First-principles data

| formula | space group | system | functional | remark | highest zone-center phonon frequency [cm⁻¹] |
|---|---|---|---|---|---|
| Au₂ZnGeSe₄ | I4̄2m | - | r2SCAN | without LO-TO splitting | 254 |
| Al₃NAs₂ | P3m1 | - | PBEsol | without LO-TO splitting | 660 |
| ZrAgInAl | Pmmm | - | PBEsol | without LO-TO splitting | 289 |
| Zr₂Mg | I4/mmm | on the lattice of Zr2Cd | r2SCAN | without LO-TO splitting | 252 |
| Pb₂Ge₂STe₃ | R3m | - | LDA | without LO-TO splitting | 204 |
| RbHS | P2₁/m | - | r2SCAN | without LO-TO splitting | 2657 |
| GaAl3BP5 | R3m | on the lattice of GaAl3BAs5 | SevenNet-l3i5 (machine-learned potential) | without LO-TO splitting | 635 |
| Ba₂ZrSnN₄ | I4̄ | - | r2SCAN | without LO-TO splitting | 749 |
| Nb2Ru | P-3m1 | at 8 GPa | r2SCAN | without LO-TO splitting | 260 |
| Au₃AgCu₂ | P4/mmm | - | EAM (force field) | without LO-TO splitting | 193 |
| GaAl₂BSb₄ | Amm2 | - | PET-OMAD-S (machine-learned potential) | without LO-TO splitting | 474 |
| Ta₂W₂Ti | I4mm | - | EAM (force field) | without LO-TO splitting | 249 |
| LaPdHgGa₂ | I4̄m2 | - | SevenNet-l3i5 (machine-learned potential) | without LO-TO splitting | 213 |
| CaLaCu₄ | Imm2 | on the lattice of CaLaAu4 | PBEsol | without LO-TO splitting | 165 |
| ScZn₃InO₆ | R3m | at 2 GPa | r2SCAN | without LO-TO splitting | 688 |
| B19 TiPd | Pmma | +1.12% shear strain between [001] and [100] | SevenNet-l3i5 (machine-learned potential) | without LO-TO splitting | 197 |